Compound & Symmetry & System & Functional & Remark & Mean energy to give off all its P as a solid [eV per P atom] \\
\hline
Th₂AsP₂ & P4/nmm, #129 & species: P, start: crystal & rev-vdW-DF2 & the crystal is unstable & 1.89 \\